| compound | system | theory | remark | result |
|---|---|---|---|---|
| amorphous SiO<sub>2</sub> with 4.1×10¹⁴ OH/cm² | reaction O-H* + Ir(acac)3 → O-Ir(acac)2* + Hacac (Ir(acac)3 = tris(acetylacetonato)iridium) at a full inhibitor layer of (dimethylamino)trimethylsilane (bound by SiMe3(NMe2) + H* → SiC3H9* + C2H7N; 2.8 per nm²), less one molecule per cell,, slab cell with a surface area of 1.45 nm² | r2SCAN+rVV10 | not checked against measurements; from a constrained structure, not a true saddle; one patch of a glass that a learned potential made; the slab has a lower form; the top may be a constrained point on the way into the layer | transition-state energy relative to the separated reactants 1.13 eV |
| 4H-SiC | Rh<sub>Si</sub> defect, 4H polytype, +1 charge state at the silicon h site | DFT-r2SCAN | - | Rh–C interatomic distance (3 closest C neighbours) 1.98 Å; Rh–C bond-stretching force constant (3 nearest C neighbours) 10.0 eV/Å²; separation between rhodium and its 4th closest neighboring carbon atom 2.00 Å; Rh–C stretching force constant for the 4th nearest C atom 9.8 eV/Å² |